First-principles data

Calculations on SiMe3(OMe) adsorbed on hydroxylated monoclinic ZrO2(-111), with 4.5 bridging OH per nm² (intact molecule, surface coverage 0.75 nm^-2) with r²SCAN+rVV10 (remark: a bond of the surface opens) yield a closest bonding distance of adsorbate O to surface Zr of 2.38 angstrom, a largest change in Si-O bond length on adsorption of 0.056 angstrom and a largest change in C-O bond length on adsorption of 0.041 angstrom.